DFT results

## CdAs2 (cadmium diarsenide) (I4122), substitutional Ta impurity at the Cd site (TaCd), 1 out of 8
MS2 results
remark: doubtful: it includes the strain energy of another functional's geometry
substitutional energy: 2.5 eV

## GaIn6Te4Se3 (Cm), substitutional P impurity at the Se site (PSe) (site 3 of 3), 1 out of 9
r²SCAN results
remark: doubtful: it includes the strain energy of another functional's geometry
substitutional energy: 0.8 eV